Simulation summary

- Ag₂BaS₄Sn [I222, No. 23], -1.2% uniaxial strain along [010]: DFT-PBEsol E_strained − E_unstrained 0.326 meV atom⁻¹, uniaxial tensile stress (negative in compression) -0.364 GPa
- ordered InTa₀.₅Nb₀.₅O₄ [P2, No. 3], +1.5% biaxial strain in the (010) plane: r2SCAN+D3(BJ) E_strained − E_unstrained 5.083 meV atom⁻¹, mean in-plane stress (negative in compression) 4.505 GPa
- ordered Hg₀.₂Zn₀.₈Se₀.₄Te₀.₆ [R3m, No. 160], -1.2% uniaxial strain along [11-20]: DFT-r2SCAN E_strained − E_unstrained 0.764 meV atom⁻¹, uniaxial tensile stress (negative in compression) -0.748 GPa
- Al₃Ti₄ [P6/mmm, No. 191], +1.5% shear strain between [1-100] and [0001]: MACE-MPA-0 (machine-learned potential) E_strained − E_unstrained 0.617 meV atom⁻¹, shearing stress 0.822 GPa
- Zn2SiO4-III [Pnma], -0.5% biaxial strain in the (010) plane: DFT-PBEsol E_strained − E_unstrained 0.219 meV atom⁻¹, mean in-plane stress (negative in compression) -0.580 GPa
- S₅V₂ [P2₁/m, No. 11], +1% biaxial strain in the (001) plane, other dimensions held: DFT (LDA) E_strained − E_unstrained 1.940 meV atom⁻¹, mean in-plane stress (negative in compression) 1.627 GPa
- cubic Na₃Sb, +0.5% uniaxial strain along [001]: TPSS E_strained − E_unstrained 0.024 meV atom⁻¹, uniaxial tensile stress (negative in compression) 0.053 GPa
- O1-NiO₂ [P3̄m1, No. 164], -0.8% uniaxial strain along [1-100]: r2SCAN+D3(BJ) E_strained − E_unstrained 0.714 meV atom⁻¹, uniaxial tensile stress (negative in compression) -2.910 GPa
- 3R-MoSe₂ [R3m, No. 160], -3% uniaxial strain along [11-20]: r2SCAN+D3(BJ) E_strained − E_unstrained 10.86 meV atom⁻¹, uniaxial tensile stress (negative in compression) -5.835 GPa
- AlBO₄Zn [I4̄, No. 82], -1.6% biaxial strain in the (001) plane: DFT-r2SCAN E_strained − E_unstrained 3.205 meV atom⁻¹, mean in-plane stress (negative in compression) -3.161 GPa
- rhombohedral BaO₃Ti [R3m, No. 160], +2.25% uniaxial strain along [11-20], other dimensions held: optB86b-vdW E_strained − E_unstrained 4.595 meV atom⁻¹, uniaxial tensile stress (negative in compression) 5.399 GPa
- ordered Ga₀.₅Al₀.₅N [P3m1, No. 156], +1.2% biaxial strain in the (10-10) plane: SevenNet-l3i5+D3(BJ) (machine-learned potential) E_strained − E_unstrained 3.593 meV atom⁻¹, mean in-plane stress (negative in compression) 4.331 GPa